Y3Ge6N11 (space group P4bm) by HSE06@PBE => theoretical bandgap 4.10 eV